Computed values

- reaction N2* → 2 N* on Mo/Si-terminated tetragonal MoSi2(110): harmonic transition-state theory on optB88-vdW//rev-vdW-DF2 (remark: the same calculation in rev-vdW-DF2 missed its lab check on barriers) log10(k_1/s⁻¹), forward step, T = 200 °C 0.0, log10(k_1/s⁻¹), forward step, T = 300 °C 2.0, log10(k_1/s⁻¹), forward step, T = 400 °C 3.4, log10 of the backward rate constant in site⁻¹ s⁻¹ at 300 °C and unit coverages -12.6, log10 of the fraction of gas-phase collisions with the surface that lead to reaction at 300 °C -5.0
- the reaction SiH3Cl* → SiH3* + Cl* on Co/Si-terminated CoSi(100) precovered with 3.4 CH2CHCH2 per nm², 1.17 nm² cell: harmonic transition-state theory on rev-vdW-DF2 (remark: this method missed its lab check on clean surfaces' barriers; the layer rearranges into a higher form than its reference, and a lower one may exist; it may split as it lands) log10(k_1/s⁻¹), forward step, T = 200 °C 5.0, log10(k_1/s⁻¹), forward step, T = 300 °C 6.3, log10(k_1/s⁻¹), forward step, T = 400 °C 7.2
- the reaction Rh(cyclo[CCHCHCHCH])* → Rh* + cyclo[CCHCHCHCH]* on Rh(100): harmonic transition-state theory on rev-vdW-DF2 (remark: this method missed its lab check on barriers; an adsorbate's ring lies on the surface, and has nearly left its metal; the saddle has no imaginary mode on a rigid slab) log10(k_1/s⁻¹), forward step, T = 200 °C 6.7, log10(k_1/s⁻¹), forward step, T = 300 °C 7.7, log10(k_1/s⁻¹), forward step, T = 400 °C 8.5
- the reaction MoO2(acac)2* + O* → MoO2(acac)* + CH3C(O)2CHC(CH3)O* on Mo(111), acac: acetylacetonate: harmonic transition-state theory on rev-vdW-DF2 (remark: this method missed its lab check on barriers; the saddle is only one stage's, and another may be higher; the barrier may be too low, as DFT didn't follow the whole path; DFT didn't follow the whole path) log10(k_f/s⁻¹) at 200 °C, per site at unit coverages -2.1, log10(k_f/s⁻¹) at 300 °C, per site at unit coverages 0.5, log10(k_f/s⁻¹) at 400 °C, per site at unit coverages 2.3
- surface step N2H4* + F* → NH2NH* + HF* on an Ru(0001) slab carrying 11.8 preadsorbed F atoms per nm², in-plane cell area 1.02 nm²: harmonic transition-state theory on r2SCAN+rVV10//rev-vdW-DF2 (remark: the same calculation in rev-vdW-DF2 missed its lab check on clean surfaces' barriers) log10(k_f/s⁻¹) at 200 °C, per site at unit coverages 3.7, log10(k_f/s⁻¹) at 300 °C, per site at unit coverages 5.3, log10(k_f/s⁻¹) at 400 °C, per site at unit coverages 6.5
- surface step CpIr(cod)* → Ir(cyclo[CCHCHCHCH])(cod)* + H* on the Ir(211) surface, cod: 1,5-cyclooctadiene: harmonic transition-state theory on RPBE//rev-vdW-DF2 (remark: an adsorbate's ring lies on the surface, and has nearly left its metal; the barrier may be far too high, as the path may not begin at the reactant's lowest pose; DFT didn't follow the whole path) log10(k_1/s⁻¹), forward step, T = 200 °C 0.0, log10(k_1/s⁻¹), forward step, T = 300 °C 2.1, log10(k_1/s⁻¹), forward step, T = 400 °C 3.7, log10 of the backward rate constant in site⁻¹ s⁻¹ at 300 °C and unit coverages -10.6
- SiH4(ad) → SiH3(ad) + H(ad) on RuSi(110) (CsCl prototype, Ru/Si-terminated) with PF3 precoverage 3.1 nm⁻², in-plane cell area 0.97 nm²: harmonic transition-state theory on RPBE//rev-vdW-DF2 log10(k_1/s⁻¹), forward step, T = 200 °C 10.2, log10(k_1/s⁻¹), forward step, T = 300 °C 10.7, log10(k_1/s⁻¹), forward step, T = 400 °C 11.1, log10 of the backward rate constant in site⁻¹ s⁻¹ at 300 °C and unit coverages 9.7, decadic logarithm of the reactive sticking coefficient at 300 °C in the absence of blocking by the layer -1.7
- reaction Ti(N(CH3)2)Cl* → TiCl* + N(CH3)2* on Si/Ti-terminated Ti5Si3(0001): harmonic transition-state theory on rev-vdW-DF2 (remark: this method missed its lab check on barriers; the program warned about an electronic state) log10(k_1/s⁻¹), forward step, T = 200 °C 6.9, log10(k_1/s⁻¹), forward step, T = 300 °C 7.9, log10(k_1/s⁻¹), forward step, T = 400 °C 8.6, log10 of the backward rate constant in site⁻¹ s⁻¹ at 300 °C and unit coverages 8.1